| Compound | Space group | Method | Result |
|---|---|---|---|
| CdSbP | P41 | HSE06 hybrid DFT | net spin moment 0.00 Bohr magnetons per atom |
| Sn₂As₂S₅ | P3̄m1 | r2SCAN meta-GGA | atomic volume 22.5 Å^3/atom |